Calculated properties

VS₂N₃Br₂ in P1̄, No. 2, neutral S-on-N antisite (site 2 of 3), calculated in a cell of 32 atoms; r²SCAN; net spin moment of the cell: 1 μB
Ga₇P₄Sb₃ in Cm, No. 8, neutral vacant Sb site (site 2 of 3), calculated in a cell of 42 atoms; LDA (remark: doubtful); net spin moment of the cell: 0.220 μB; largest spin moment on one atom: 0.041 μB
Na2TiGeO5 in P4/nmm, neutral Ti vacancy, 36-atom cell; PBEsol; net spin moment of the cell: 4 μB; largest spin moment on one atom: 1.220 μB
Sc₂ZnO₄ in R3m, No. 160, neutral vacant Sc site (6-fold site), calculated in a cell of 28 atoms; r²SCAN+D3(BJ); net spin moment of the cell: 3 μB; largest spin moment on one atom: 0.760 μB
Al₆C₃N₂ in R3̄m, No. 166, Mn atom occupying an Al lattice site (next to 1 C and 3 N), sublattice concentration 1/24; LDA; net spin moment of the cell: 4.037 μB; largest spin moment on one atom: 3.605 μB
Ba₂BiTaO₆ in R3̄, No. 148, Nb atom occupying a Ba lattice site, sublattice concentration 1/6; r²SCAN; net spin moment of the cell: 1 μB; largest spin moment on one atom: 0.144 μB
LaNiO2 in P4/mmm, Mg substituting for Ni, 1 in 8; HSE03; net spin moment of the cell: 0.912 μB; largest spin moment on one atom: 1.092 μB
Tl₃OAt in P6₃/mmc, No. 194, neutral H interstitial defect, calculated in a cell of 30 atoms; r²SCAN+D3(BJ)-ATM; net spin moment of the cell: 1 μB; largest spin moment on one atom: 0.550 μB
TlCuMnSe₂ in I4̄m2, No. 119, neutral vacant Se site, calculated in a cell of 25 atoms; TM (remark: not the ground state); net spin moment of the cell: 25 μB; largest spin moment on one atom: 4.263 μB
VMnGaC in P3̄m1, No. 164, neutral N interstitial defect, calculated in a cell of 32 atoms; PBEsol (remark: doubtful); net spin moment of the cell: 15.97 μB
CoPtF₆ in R3̄, No. 148, Cr atom occupying a Co lattice site, sublattice concentration 1/4; SCAN+rVV10; net spin moment of the cell: 11 μB; largest spin moment on one atom: 2.740 μB
Li3SbNi2O6 in C2/m, neutral Li-on-Ni antisite, 36-atom cell; r²SCAN+rVV10; net spin moment of the cell: 9 μB; largest spin moment on one atom: 1.661 μB